RPBE on r²SCAN geometries run on NbAl3 (I4/mmm), Ta migration by the vacancy mechanism, on Al's site, paired with a vacancy of Al (remark: the same calculation in r2SCAN missed its lab check; an upper bound) finished: Q at fixed vacancy concentration = 0.83 eV
optB86b-vdW on r²SCAN geometries run on titanium mononitride (Fm-3m), beryllium diffusion via vacancies, Ti-site substitutional–vacancy pair, vacancy also on the Ti site (remark: the same calculation in r2SCAN missed its lab check) finished: Q at fixed vacancy concentration = 2.96 eV
r²SCAN run on titanium monosilicide (Pnma), lanthanum diffusion via vacancies, substituting for Si, with an Si vacancy partner, cell setting b < c < a (remark: this method missed its lab check) finished: Q at fixed vacancy concentration = 0.76 eV
optB86b-vdW on r²SCAN geometries run on Mo3Al (Pm-3n), Ge migration by the vacancy mechanism, starting from Ge on Mo's site and a vacancy of Mo, whose lowest pair has Ge moved to Al's site (remark: the same calculation in r2SCAN missed its lab check; an upper bound) finished: Q at fixed vacancy concentration = 1.64 eV
optB86b-vdW on r²SCAN geometries run on iridium dioxide (P42/mnm), silver diffusion via vacancies, Ir-site substitutional–vacancy pair, vacancy also on the Ir site (remark: the same calculation in r2SCAN missed its lab check; a structure wasn't relaxed in its final electronic state) finished: Q at fixed vacancy concentration = 4.30 eV
RPBE on r²SCAN geometries run on cobalt disilicide (Fm-3m), antimony diffusion via vacancies, Si-site substitutional–vacancy pair, vacancy also on the Si site (remark: the same calculation in r2SCAN missed its lab check; an upper bound) finished: Q at fixed vacancy concentration = 1.24 eV
r²SCAN run on vanadium aluminum carbide (P63/mmc), palladium diffusion via vacancies, Al-site substitutional–vacancy pair, vacancy also on the Al site (remark: this method missed its lab check) finished: Q at fixed vacancy concentration = 1.02 eV
PBEsol on r²SCAN geometries run on hafnium diboride (P6/mmm), titanium diffusion via vacancies, Hf-site substitutional–vacancy pair, vacancy also on the Hf site (remark: the same calculation in r2SCAN missed its lab check; may not be converged with the cell's size) finished: Q at fixed vacancy concentration = 6.41 eV
r²SCAN run on niobium disilicide (P6222), hafnium diffusion via vacancies, Nb-site substitutional–vacancy pair, vacancy also on the Nb site (remark: this method missed its lab check; an upper bound) finished: Q at fixed vacancy concentration = 4.78 eV
optB86b-vdW on r²SCAN geometries run on RuTi (Pm-3m), silicon diffusion via vacancies, Ti-site substitutional–vacancy pair, vacancy also on the Ti site (remark: the same calculation in r2SCAN missed its lab check; an upper bound) finished: Q at fixed vacancy concentration = 2.69 eV
RPBE on r²SCAN geometries run on niobium diboride (P6/mmm), tin diffusion via vacancies, Nb-site substitutional–vacancy pair, vacancy also on the Nb site (remark: the same calculation in r2SCAN missed its lab check) finished: Q at fixed vacancy concentration = 4.40 eV
r²SCAN run on HfC (Fm-3m), Au migration by the vacancy mechanism, on C's site, paired with a vacancy of C (remark: this method missed its lab check) finished: Q at fixed vacancy concentration = 3.90 eV